compound	case	theory	remark	enthalpy at 298 K relative to the separated reactants [kJ/mol]
pre-reactive complex for the protonolysis reaction MoO(NH$_{2}$)$_{3}$Cl + NH$_{3}$ → MoO(NH$_{2}$)$_{4}$ + HCl in the gas phase	total electron spin 0	ωB97M-V//ωB97X-D3(BJ)	not checked against measurements	-25.1